{"formula": "K2VBr6", "sg": "Fm-3m", "case": "(111) surface, 11.7 Å film", "xc": "PBEsol", "density of states within about 0.2 eV of the Fermi level [states/eV per atom]": 0.714, "spin polarisation near the Fermi level [%]": 100, "largest spin moment on one atom [μB]": 1.052}
{"formula": "cubic La₂RuPd (110)", "sg": "Fm3̄m, cubic", "case": "10.1 Å film", "xc": "PBEsol", "surface energy [J/m2]": 0.79}